Computed values

| crystal | symmetry | system | theory | remark | result |
|---|---|---|---|---|---|
| Ag₅Cu₄ | P3̄m1 | - | r²SCAN | - | E_f 0.09 eV atom⁻¹ |
| Ti₅Ir₆Zn | Immm | - | LDA | doubtful: it includes the strain energy of another functional's geometry | E_f -0.83 eV atom⁻¹ |
| Bi₃Te₄ | C2/m | - | r2SCAN+D3(BJ) | - | average volume per atom 34.4 Å³ per atom |
| Y6Al2O | Fm-3m | (111) surface, 10.9 Å film | HSE06 | - | density of electronic states g(E) within roughly 0.2 eV on either side of the Fermi level 0.924 states/eV per atom |
| MgZn₃O₄ | - | (100) surface slab, ~11 Å thick, outermost Zn replaced by Cd | GGA-PBEsol | - | avg. NN distance rNN 2.092 Å; thickness excluding van der Waals radii 9.272 Å; minimum distance d_min from a substitution site to any atom in the rest of the slab 2.130 Å |
| GaBP₂ | P4̄m2 | P-site Bi (Bi_P), site fraction 1/16 | GW (G0W0@r2SCAN) | - | calculated largest gap near EF 0.922 eV; calculated HOMO-LUMO gap 0.922 eV |
| SnBiSe | P3m1 | neutral Bi vacancy (V_Bi) (next to 3 Bi and 3 Se), 24-atom supercell, referenced to the pure elements | MACE-MPA-0 (machine-learned potential) | doubtful: it includes the strain energy of another functional's geometry | ΔEf 0.53 eV |
| Ru₂Rh₃CoAl₆ | Fmmm | Al-site Ga (Ga_Al) (next to 4 Rh and 4 Ru), site fraction 1/12 | HSE06 | doubtful | density of electronic states g(E) within roughly 0.4 eV on either side of the Fermi level 0.190 states/eV per atom |
| AgAl₈ | I4/mmm | (100) surface, thickness t = 12.8 Å | HSE06 | - | density of electronic states g(E) within roughly 0.2 eV on either side of the Fermi level 0.375 states/eV per atom |
| Sc₂Ir₅B₂Si | P4/mbm | neutral Sc antisite on the Ir site (Sc_Ir) (4-fold site), 40-atom supercell, referenced to the pure elements | optB88-vdW | doubtful: it includes the strain energy of another functional's geometry | ΔEf 1.46 eV |
| FeNbGe₂ | P4/nmm | (100) surface, thickness t = 5.4 Å | GGA-PBEsol | - | magnetic moment 0.45 Bohr magnetons per atom |
| MnPdP | P4/nmm | (100) surface, thickness t = 7.3 Å | HSE06 | doubtful: it includes the strain energy of another functional's geometry | surface formation energy 0.41 J m⁻² |